Calculated properties

Formula	Symmetry	Method	Result
WMo2Ti3B6	C2	r2SCAN meta-GGA	crystal density 7.886 g cm⁻³; average nearest-neighbor distance 2.079 angstrom; unit-cell parameter a 6.915 angstrom; unit-cell edge length b 8.419 angstrom; c-axis length 4.416 angstrom; ∠(a, c) of the conventional cell 106.9 °
Zn7S5Te2	R3m	HSE06 hybrid DFT	calculated bandgap 1.15 eV